Crystal & Symmetry & Case & Method & Remark & Result \\
\hline
solid Zn(C8H14NO)2 (C8H14NO has SMILES CCCN=C(C)C=C(C)[O-]) & - & molecular crystal, space group C2, 2 formula units per primitive cell & rev-vdW-DF2 & this method missed its lab check on differences between like compounds; this functional's sublimation energies depend on the pseudopotentials & subl. enthalpy (298 K) 141.2 kJ mol⁻¹ \\
a-InGaZnO (In:Ga:Zn = 3:1:1) & - & In atom (with a share of the trapped electrons; neighbours O at 2.15, 2.15, 2.21, 2.26 and 2.29 Å; nearest metal Ga at 3.02 Å; 2.08 Å from the defect) at an O vacancy (charge 0; the missing O was bonded to 4 In; nearest metals In at 1.8 Å, In at 2.1 Å, In at 2.4 Å, In at 2.6 Å and In at 3.8 Å) & HSE06 ΔSCF on r²SCAN geometries & not checked against measurements; a learned potential made the glass & In 3d core-level shift (CLS) from the mean In binding energy in the pristine film -0.11 eV \\
hydroxylated α-cristobalite SiO₂(101) (single silanols, 4.9 OH/nm²) & - & C atom (in C6H15HfN2; bonded to 3 H and N; one of 2 alike) of the adsorbed product of the step O-Hf(NEtMe)3* → O-Hf(NEtMe)(NMeCHMe)* + HNEtMe (earlier: Hf(NEtMe)4 binds at O-H and loses NEtMe as HNEtMe), coverage 0.61 per nm² & PBEsol ΔSCF on r²SCAN+rVV10 geometries & not checked against measurements; the product may have lower forms & C 1s core-level shift (CLS) vs. C bonded to 3 H and N in gas-phase TEMAH, averaged over 4 such atoms -0.24 eV \\
a-InGaZnO (In:Ga:Zn = 3:2:1) & - & Ga atom (bonded to 4 O at 1.83 to 1.88 Å) (the lower in coupling of 2 such), defect-free, quenched sample 3 & LAK on r²SCAN geometries & such values missed their lab check; a learned potential made the glass & quadrupole interaction constant C_Q of the ⁷¹Ga nucleus 15.4 MHz \\
bare Cu(111) surface & - & surface Cu atom (bonded to 9 Cu, and to Al of the adsorbate; level with the adsorbate-free surface's top heavy atom; one of 2 alike) beside intact adsorbed AlMe2(OiPr), coverage 0.67 per nm² & RPBE ΔSCF on r²SCAN+rVV10 geometries & its lab check passed, but had no case like this & binding energy of the Cu 2p3/2 photoemission line (zero at the Fermi level, calibrated using one measured line) 932.73 eV; copper 2p3/2 core-electron binding energy shift (ΔCEBE) from the same level in the substrate -0.08 eV \\
m-HfO₂ & - & La(Hf)-Zr(Hf) associate, charge 0, spin 1/2, about C1 symmetry & HSE & - & net spin magnetization summed over all Hf sites -0.03 electrons; net spin magnetization summed over all La sites 0.02 electrons; net spin magnetization summed over all O sites 1.00 electrons; net spin magnetization summed over all Zr sites 0.00 electrons \\
amorphous In-Zn-O with In:Zn = 1:2 & - & O atom (bonded to 1 In and 3 Zn; 2.84 Å from the defect) at an O vacancy holding one H (charge -1; as H on metal; the missing O was bonded to 4 Zn; nearest metals Zn at 1.8 Å, Zn at 1.8 Å, Zn at 2.0 Å, Zn at 2.1 Å and Zn at 2.9 Å) & LAK on r²SCAN geometries & such values missed their lab check; a learned potential made the glass; it may ionize in a larger cell; metals trap two of the electrons, and in HSE06 such forms are almost never as stable as charge +1 & NQCC C_Q for ¹⁷O -2.14 MHz \\
4H polytype SiC(112̄0), adsorbed F coverage 7.5 nm⁻² on the initially clean surface & - & reaction 1/2 F2(g) → F(surface), 1.07 nm² cell & RPBE//r²SCAN+rVV10 & r2SCAN+rVV10 missed its lab check on metals & mean reaction energy between zero coverage and this coverage -4.07 eV; mean energy change of the reaction on going from 3.7 nm⁻² to this coverage -4.03 eV \\
C₂H₅(ads) on Rh(100) & - & - & rev-vdW-DF2 & this method missed its lab check & formation energy w.r.t. CH₄(g) + H₂(g) 0.83 eV \\
wurtzite ZnO & P63mc & C on O's site, charge +4, C relaxed off the site, like an interstitial beside a vacancy, no free-carrier scattering, 1e20 defects/cm³, 300 K, relaxation-time approximation & HSE06 (partly with r²SCAN force constants) + T-matrix and Boltzmann transport & the same calculation in r2SCAN missed its lab check on dopants that give free carriers; the defect's scattering is probably a little low; from a small supercell, whose images affect the defect strongly; rough, as an atom is too loosely held to be harmonic; the force constants are rough & vibrational frequency below which modes carry 50% of the phonon heat flux 2.5 THz; cutoff phonon mean free path for 50% accumulation of κ_lat 23 nm \\
AlN & P6₃mc, no. 186 & ordered alloy with antimony at a site fraction x = 1/8 on the nitrogen sublattice, wurtzite structure, neutral Al8N7Sb cell of symmetry P3m1, in shear on (10-10) along [-12-10], other stresses relaxed & RPBE & - & true shear stress τ at γ = 17.5% 8.33 GPa; true shear stress τ at γ = 19.2% 8.21 GPa \\
reaction Ir(C2H4)2(Cp)* + O* → Ir(C2H4)2* + cyclo[CH(O)CHCHCHCH]* on Ir(111) precovered with 5.0 O per nm² & - & 1.61 nm² cell & RPBE//rev-vdW-DF2 & the path may rise further; only an estimate, as no saddle converged & reaction barrier referenced to the separately adsorbed reactants 1.71 eV \\
N on Si's site near the interface of SiO2 on Si(001) (model 2) & - & 0.8 Å into the amorphous SiO2 from interface 1 & TASK & one site in one model; includes a wider rearrangement of the stack; its rebonding leaves an atom further out short of a bond; its depth differs with its charge; the same calculation in HSE06 missed its lab check & E(+1/-1) − EV, with EV of Si 0.51 eV \\
bare TiN(100) surface & - & ordered monolayer of the thiol C6HF5S (R-SH → RS* + ½ H2, R = pentafluorophenyl), 3.74 molecules per nm², 2 per cell & BEEF-vdW on rev-vdW-DF2 geometries & this kind of calculation missed its lab check; such changes were mostly too negative & work function shift ΔΦ on coating 2.82 eV \\
H₂O* → OH* + H* on Ru(101̄5) with 2.4 Me-amd per nm² & - & 1.69 nm² cell, Me-amd: N,N'-dimethylacetamidinate & RPBE//rev-vdW-DF2 & the clean surface's cell may differ in width & difference in gas-referenced transition-state energy between the covered and clean surfaces (covered − clean) 0.33 eV \\
product complex of the gas-phase ligand exchange Ir(acac)(cod) + BCl3 → Ir(cod)Cl + BCl2OC(CH3)(CHC(CH3)(O)) & - & singlet; acac: acetylacetonate, cod: 1,5-cyclooctadiene & r²SCAN-D4//ωB97X-D3(BJ) & not checked against measurements & relative enthalpy ΔH at 298 K (isolated reactants taken as zero) -131.8 kJ mol⁻¹ \\
β-ZrF₄(100) surface & - & ligand transfer F* + Ga(CH3)3 → CH3* + GaF(CH3)2, which hands CH3 to a top Zr atom (originally bonded to 6 F), 1.54 nm² cell & transition-state theory on ωB97M-V//r²SCAN+rVV10 & r2SCAN+rVV10 missed its lab check on barriers; a higher saddle may lie on the way; a lower path may exist; the products lie above the transition state & log10 of the rate per vacant site in s⁻¹ for barrier crossing from the gas phase, 1 Torr and 350 °C 4.0; log10 of the kinetic constant in s⁻¹ for the adsorbed molecule passing over the barrier at 150 °C 10.9; log10 of the kinetic constant in s⁻¹ for the adsorbed molecule passing over the barrier at 250 °C 11.1; log10 of the kinetic constant in s⁻¹ for the adsorbed molecule passing over the barrier at 350 °C 11.3 \\
a-InGaZnO (In:Ga:Zn = 2:1:3) & - & O atom (of a hydroxyl; neighbours Zn at 2.00 Å (which has 4 O), Zn at 2.04 Å (4 O), In at 2.46 Å (6 O); H at 0.995 Å; 1.0 Å from the defect) at interstitial H (charge +1; as a hydroxyl; nearest metals Zn at 2.5 Å, Zn at 2.5 Å, Zn at 2.6 Å, In at 2.7 Å and In at 3.2 Å) & r²SCAN & not checked against measurements; a learned potential made the glass; includes a lasting rearrangement of the glass; without the cell's charged background, about 0.2 eV higher per unit of positive charge; with the core hole its sign may differ & initial-state contribution to the O 1s binding energy shift from the average over O atoms in the defect-free film 1.13 eV; defect-induced initial-state shift in the O 1s binding energy of the same atom 1.28 eV \\
hexagonal La₂O₃ & P3̄m1, no. 164 & F(O)-V(La) associate, charge -3, spin 1/2, on the O site with 4 La at a mean 2.39 Å, about Cs symmetry, nucleus: La with 7 O at 2.32 to 2.72 Å, 6.75 Å from the atom with the most spin & r²SCAN on HSE06 geometries & hardly checked against measurements for such a metal; the orbital term is left out, and may be large; the isotropic part lacks core polarization & isotropic HFCC for lanthanum-139 15.8 MHz; axial component T of the ¹³⁹La A-tensor (A∥ = a_iso + 2T) -0.36 MHz \\
clean aluminum (111) surface & - & ordered monolayer of the phosphonic acid C4H11O3P (R-PO(OH)2 → RPO3H* + ½ H2, R = butyl), 4.84 molecules per nm², 1 per cell & BEEF-vdW on rev-vdW-DF2 geometries & not checked against measurements & substrate workfunction (WF) before SAM deposition 4.32 eV \\
amorphous InGaZnO4 (cooled at 3 K/ps) & - & Ga atom (bonded to 4 O at 1.81 to 1.88 Å) (the 3rd highest in coupling of 3 such), defect-free, quenched sample 6 & r²SCAN with semicore states & such values missed their lab check; a learned potential made the glass & quadrupole interaction constant C_Q of the ⁷¹Ga nucleus -16.6 MHz \\
pristine NiSi(010) in the Pnma setting with b as the smallest lattice parameter & - & C atom (bonded to 2 H, C and Zn, and to Ni of the surface) of intact adsorbed ZnEt2, coverage 0.44 per nm² & RPBE ΔSCF on r²SCAN+rVV10 geometries & not checked against measurements; the thin slab distorts; the surface is metastable, as it has a lower form; at best metastable, as a reacted form is lower & core-level C 1s binding-energy shift (relative to C bonded to 2 H, C and Zn in gaseous ZnEt2, after adding the adsorbate-free surface's work function) -1.33 eV \\
wurtzite GaN & P63mc & B on Ga's site next to a vacancy of N, charge +3, Cs symmetry, local vibrational mode: the highest of 9 & r²SCAN & - & ¹¹B→¹⁰B isotope shift of the harmonic frequency for the defect's B atom 31.5 1/cm \\
SiH₂I₂/a-Al₂O₃ (7.2 F nm⁻²) & - & coverage 0.90 per nm², intact & RPBE-D3//r²SCAN+rVV10 & not checked against measurements; one small patch, and a learned potential made the glass; the surface is metastable, as it has a lower form & adsorbate binding energy Eb (more negative = stronger binding) -0.81 eV \\